DFT results

Bi3SbS3Te3 (Cm), neutral copper interstitial (Cu(i)), 30-atom cell, from the pure elements by DFT-LDA (remark: doubtful: it includes the strain energy of another functional's geometry) -> formation energy 0.91 eV
ZrTiSe2Te2 (P3m1), neutral Te vacancy (next to 3 Zr), 24-atom cell, from the pure elements by rev-vdW-DF2 -> formation energy 2.72 eV
Fe4CoAl2 (R-3m), neutral iron-on-cobalt antisite defect (Fe(Co)), 28-atom cell, from the pure elements by MACE-MPA-0 (machine-learned potential) -> formation energy 0.29 eV
NaAlP2Se6, neutral aluminum-on-sodium antisite defect (Al(Na)) in a sheet, 40-atom cell, from the pure elements by GGA-PBEsol (remark: doubtful) -> formation energy 2.32 eV
Mg2Sc6N (Fm-3m), neutral interstitial scandium (Sc(i)), 36-atom cell, from the pure elements by r²SCAN+D3(BJ)-ATM -> formation energy 3.51 eV
Pd5Au (C2/m), neutral carbon interstitial (C(i)), 36-atom cell, Au-rich by r²SCAN -> formation energy 0.74 eV
Hg4ZnSe2Te3 (Cm), neutral missing tellurium atom (v(Te)) (site 3 of 3), 30-atom cell, from the pure elements by HSE (remark: doubtful: it includes the strain energy of another functional's geometry) -> formation energy 1.62 eV
Zr6PtPd (Pm-3), neutral zirconium-on-palladium antisite defect (Zr(Pd)), 32-atom cell, from the pure elements by GGA-PBEsol -> formation energy 1.84 eV
Pb3S2Se (P4/mmm), neutral missing lead atom (v(Pb)) (next to 6 S), 24-atom cell, from the pure elements by mBEEF (remark: doubtful: it includes the strain energy of another functional's geometry) -> formation energy 2.49 eV
Sc3RuPt2 (P4/mmm), neutral missing platinum atom (v(Pt)), 24-atom cell, from the pure elements by DFT-LDA (remark: doubtful: it includes the strain energy of another functional's geometry) -> formation energy 2.83 eV
TaNi7 (P-6m2), neutral missing nickel atom (v(Ni)) (site 2 of 3), 24-atom cell, Ta-rich by SG4 (remark: doubtful: it includes the strain energy of another functional's geometry) -> formation energy 1.62 eV
NaBa3SbO6 (R-3c), neutral missing barium atom (v(Ba)), 44-atom cell, from the pure elements by PET-OMat-S+D3(BJ) (machine-learned potential) -> formation energy 7.95 eV
Hf2TiCN2 (P-3m1), neutral missing hafnium atom (v(Hf)), 24-atom cell, from the pure elements by PET-MAD-S 1.6 (machine-learned potential) -> formation energy 5.34 eV
La9In3N2 (P-3m1), neutral carbon interstitial (C(i)), 28-atom cell, from the pure elements by PET-OMAD-S (machine-learned potential) -> formation energy 0.01 eV
Sn2Ge4SeTe5 (P1), neutral missing tin atom (v(Sn)) (next to 1 Se and 5 Te), 24-atom cell, from the pure elements by r²SCAN (remark: doubtful: it includes the strain energy of another functional's geometry) -> formation energy 0.19 eV
SnGeSSe3 (C2/m), neutral tin-on-sulfur antisite defect (Sn(S)), 24-atom cell, from the pure elements by HSE06+D3(BJ) (remark: doubtful: it includes the strain energy of another functional's geometry) -> formation energy 1.30 eV